First-principles data

At the r2SCAN level, HfVMo2 (P2/m) shows a cell volume per atom of 16.3 Å³ per atom.
At the PBE level, ordered InGa0.5Al0.5Se3 (No. 8) shows a computed min. direct gap of 1.079 eV.
At the PBE level, Zr2NbO6 (No. 164) shows a cell volume per atom of 10.8 Å³ per atom.
At the LDA level, Mo2SSe3 (P-3m1) (+1.5% biaxial strain in the (0001) plane) shows an orientationally averaged effective hole mass (harmonic average) of 0.885 m_e, a strain energy of 6.377 meV atom⁻¹ and a mean in-plane stress σ∥ (positive = tensile) of 3.524 GPa.